First-principles data

* amorphous InZnO_x (In/Zn = 1/1), O atom (bonded to 3 In and 1 Zn; 2.97 Å from the defect) at an O vacancy holding one H (charge +1; as H on metal; the missing O was bonded to 3 In and 1 Zn; nearest metals In at 2.0 Å, In at 2.3 Å, In at 2.5 Å, Zn at 2.6 Å and Zn at 2.6 Å): LAK on r²SCAN geometries (remark: such values missed their lab check; a learned potential made the glass) ¹⁷O quadrupolar coupling constant C_Q 1.35 MHz
* c-In2O3, iron-on-indium substitution, charge +1, spin 2, on the In site with 6 O at a mean 2.19 Å, about C2 symmetry, nucleus: O with 1 Fe at 1.87 Å and 3 In at 2.29 to 2.39 Å, 1.87 Å from the atom with the most spin, mean of 2 alike: HSE06 a_iso(¹⁷O) -5.69 MHz, anisotropic ¹⁷O hyperfine coupling constant b (A∥ = a + 2b) 5.31 MHz, nuclear quadrupole coupling constant of ¹⁷O -6.21 MHz, EFG asymmetry parameter η 0.46, integrated spin magnetization in the atom's Voronoi volume -0.018 electrons, l = 0 projected spin population in the atom's PAW sphere 0.002 electrons